DFT results

RPBE run on MoTe2, sheet finished: calculated minimum direct band gap = 0.960 eV